Calculated properties

According to r2SCAN, MoTe2 doped to 10^20.51 cm⁻³ with niobium and grown at 800 °C with the anion chemical potential a fraction 0.7 of the way from the anion-poor to the anion-rich limit has a log10 of the holes per cm³ of 20.51, an acceptor level of 0.0649 eV, a log10 of the solubility per cm³ of 20.93 and a supersaturation of -0.193 eV.